Simulation summary

When a two-dimensional structure of RuI3 (No. 162) (2 layers) is calculated with r2SCAN meta-GGA, the work function φ is 5.41 eV.
When a neutral hydrogen interstitial (H_i) in Rb2O (No. 166) (24-atom cell) is calculated with DFT (PBEsol), the greatest distance moved by any host atom is 0.534 Å.
We ran DFT (PBEsol) on a manganese-for-iridium substitution (MnIr) in NaPbIrH6 (No. 216) (1 in 4) and found that its total spin magnetic moment of the cell is 2 μ_B and its highest spin moment of any atom is 1.567 μ_B.
When a neutral vacancy on the barium sublattice (VBa) (site 2 of 2) in Ba3ScBi2O9 (No. 164) (30-atom cell) is calculated with HSE06 hybrid DFT, the DOS near EF (about ±0.4 eV) is 0.029 states/eV per atom.
We ran AM05 on Zr3GeO8 (No. 121) and found that its computed width of the largest electronic gap close to EF is 4.036 eV and its computed highest occupied to lowest unoccupied eigenvalue gap is 4.036 eV.
We ran ωB97X on Ga5P4Sb (No. 8) and found that its computed width of the largest electronic gap close to EF is 5.041 eV and its computed highest occupied to lowest unoccupied eigenvalue gap is 5.041 eV.
When the (001) surface of LiLaGe2 (Pnma) (5.4 Å film) is calculated with HSE06 hybrid DFT (remark: doubtful: this k-mesh is coarse for a metal), the ionization potential (IP) is 3.31 eV.
When the scheelite LuVO4(101) surface (13.5 Å film) is calculated with WC, the electron affinity χ is 3.05 eV.